{"formula": "CsCl-type RhIn", "sg": "Pm-3m", "case": "(110) surface", "xc": "r²SCAN+rVV10", "surface formation energy [J m-2]": 1.47}
{"formula": "Cu2InAlSe3S", "sg": "P1", "xc": "r²SCAN", "formation enthalpy [eV atom⁻¹]": -0.69}